Calculated properties

[PBEsol, from the optical spectrum] LiGaAl [Cmmm], wavelength: 250, thickness: 10: free-carrier plasma energy = 7.68 eV
[r²SCAN, from the optical spectrum] Cu2Sb [P4/nmm]: free-carrier plasma energy = 6.53 eV
[r²SCAN, from the optical spectrum] Ir3Pd3Pt4H2 [P-4m2, tetragonal]: free-carrier plasma energy = 6.06 eV
[PBEsol, from the optical spectrum] CaTl2Pb [I4/mmm], wavelength: 633, thickness: 10: free-carrier plasma energy = 5.87 eV
[r²SCAN, from the optical spectrum] MoSi [P4/nmm, tetragonal]: free-carrier plasma energy = 3.84 eV
[PBEsol, from the optical spectrum] CaNiGe [Pnma, orthorhombic], wavelength: 350, thickness: 10: free-carrier plasma energy = 3.58 eV
[r²SCAN+rVV10, from the optical spectrum] Li3SbTe8 [I4/mmm, tetragonal]: free-carrier plasma energy = 5.33 eV
[r²SCAN+rVV10, from the optical spectrum] Hf4C2NCl2 [P-3m1, trigonal]: free-carrier plasma energy = 3.88 eV